rhombohedral Ga1 In1 S3(11-20) surface in R3c, rhombohedral, thickness t = 9.5 Å; PBEsol; electron affinity 5.38 eV
sphalerite ZnTe(110) surface, thickness t = 15.0 Å; HSE06@PBE; electron affinity 3.09 eV; vs measured: ZnTe (F-43m): electron affinity = 3.5 eV (300 K)
alpha-LiSiNO(100) surface, thickness t = 13.0 Å; rev-vdW-DF2; electron affinity 2.63 eV
orthorhombic Al2 As2 Ga1 P1(100) surface in Imm2, orthorhombic, thickness t = 5.9 Å; PBE; electron affinity 5.04 eV
monoclinic Bi1 Sb1 Se1 Te2 in Pm, monoclinic, 2D sheet, layer count 1; LDA (remark: doubtful); electron affinity 4.72 eV
rutile-type SiO2(110) surface, thickness t = 5.9 Å; HSE06@PBE; electron affinity 3.38 eV; vs measured: SiO2 (phase not stated): electron affinity = 0.9 eV
hexagonal C1 Ca1 F1 K1 O3(11-20) surface in P-6m2, hexagonal, thickness t = 12.7 Å; PBE+D3(BJ); electron affinity 1.22 eV
rhombohedral B1 In1 P2(11-20) surface in R3m, rhombohedral, thickness t = 3.6 Å; PBEsol; electron affinity 4.23 eV
cubic Ag2O(111) surface, thickness t = 8.3 Å; LAK; electron affinity 4.55 eV
orthorhombic Al2 In1 N3(110) surface in Cmc21, orthorhombic, thickness t = 9.8 Å; r2SCAN; electron affinity 3.51 eV
ordered PtPdSe2Te0.5S1.5, 2D sheet; MS2 (remark: doubtful); electron affinity 3.96 eV
CdSe, (110) film, about 13 Å thick, with Te for the outermost Se; HSE06@PBE; electron affinity 4.20 eV
orthorhombic ordered Hf0.5Zr0.5O2(100) surface in Cmmm, orthorhombic, thickness t = 10.2 Å; PBEsol; electron affinity 4.50 eV
Al5PAs4 in I-4, (100) surface, 13.4 Å film; PBEsol; electron affinity 4.49 eV
orthorhombic Ge1 Pb1 S1 Se1(110) surface in Pmn21, orthorhombic, thickness t = 7.6 Å; PBEsol; electron affinity 3.66 eV
wurtzite AlN(10-10) surface in P63mc, hexagonal, thickness t = 16.1 Å; LDA; electron affinity 3.11 eV; vs measured: AlN (wurtzite, P63mc): electron affinity = 1.9 eV (298 K)